According to r2SCAN, wurtzite Al$_{0.75}$Sc$_{0.25}$N in which Be replaces 2.08% of the cations and O replaces 2.08% of the anions (cell and ions relaxed to zero stress, single Al$_{35}$Sc$_{12}$BeN$_{47}$O SQS cell) (remark: the same calculation in r2SCAN+rVV10 missed its lab check) has a high-frequency dielectric constant perpendicular to the c axis of 4.73 and an ε$_∞$ parallel to c of 4.96.

According to HSE06, Li-Sc co-doped wurtzite ZnO with 25% Li and 25% Sc on the cation sites (cell and ions relaxed to zero stress, single Zn$_{24}$Li$_{12}$Sc$_{12}$O$_{48}$ SQS cell) (remark: the same calculation in r2SCAN+rVV10 missed its lab check) has a high-frequency dielectric constant perpendicular to the c axis of 3.46 and an ε$_∞$ parallel to c of 3.52.